First-principles data

| formula | case | theory | mean distance from N to 2 O neighbours (for the defect's N) [Å] |
|---|---|---|---|
| baddeleyite-type hafnium oxide | $\mathrm{Al_{Hf}}$–$\mathrm{N_{O}}$, q = +2, 3-coordinate O site, point group C1 | RPBE at r²SCAN's lattice | 1.456 |